reaction W((CH3)3CN)(N(CH3)2)2* → W(N(CH3)2)2* + (CH3)3CN* on Si-terminated tetragonal WSi2(112)
functional: rev-vdW-DF2
remark: this method puts whole depositions too far uphill
energy change of the surface reaction, each species adsorbed on its own: -0.32 eV